{"formula": "CsLuScF7", "sg": "Amm2", "xc": "DD-r2SCANH", "calculated minimum direct band gap [eV]": 11.88}